| Compound | Case | Theory | Remark | Result |
|---|---|---|---|---|
| In-doped wurtzite Al0.75Sc0.25N with In on 16.7% of cation sites | no applied stress, one SQS realization with cell contents Al28Sc12In8N48, uniformly poled (one domain) | LDA | not checked against measurements | e33 2.07 C/m2; e31 -0.71 C/m2; e15 -0.34 C/m2; piezoelectric modulus e31,f of a laterally clamped film -1.83 C/m2 |
| a-InGaZnO4 at a low density of 5.53 g/cm³ | O atom (bonded to 2 Ga and 1 Zn; 3.86 Å from the defect) at an O vacancy holding two H (charge +2; as one H on metal and a hydroxyl; the missing O was bonded to 1 In, 1 Ga and 1 Zn; nearest metals Zn at 1.9 Å, In at 2.1 Å, Ga at 2.7 Å, Zn at 3.4 Å and Zn at 3.4 Å) | r2SCAN | such values missed their lab check; a learned potential made the glass | ¹⁷O quadrupolar coupling constant C_Q 5.01 MHz; asymmetry parameter of the nuclear quadrupole interaction 0.59 |
| clean (110)-oriented RuAl surface | N atom (bonded to N, and to Ru of the surface) of intact adsorbed N2, coverage 1.00 × 10¹⁴ cm⁻² | r2SCAN on r2SCAN+rVV10 geometries | - | net Bader charge of the nitrogen atom in the ground state -0.55 e; q_Bader(N) with the core hole (hole charge included) -0.83 e; gain in QTAIM electron population of the adsorbate due to the core hole (exaggerates the charge transfer) 0.91 |
| Zr-substitutional Mo in freestanding ML 1T-ZrS2 | - | r2SCAN+rVV10 + SOC | such values missed their lab check | (0/-1) acceptor level above the valence band 0.78 eV; (0/-1) acceptor level below the conduction band 0.71 eV; vacuum-referenced (0/-1) charge transition level -5.98 eV |